Computed values

[r2SCAN ΔSCF on r2SCAN+rVV10 geometries] bare Mo(110), surface Mo atom (bonded to 10 Mo, and to Cl of the adsorbate; level with the adsorbate-free surface's top heavy atom; one of 6 alike) beside intact adsorbed MoCl5, coverage 0.89 per nm² (remark: its lab check passed, but had no case like this; may be in another magnetic state; at best metastable, as a reacted form is lower): Mo 3d5/2 binding energy (referenced to the Fermi level, calibrated to one measured line) = 227.72 eV, binding energy offset of the molybdenum 3d5/2 photoemission peak from the substrate's own peak = -0.18 eV, Mo 3d5/2 core-level shift excluding final-state screening, relative to the same line of the substrate = -0.01 eV, final-state component of the Mo 3d5/2 CLS (referenced to the substrate line) = -0.17 eV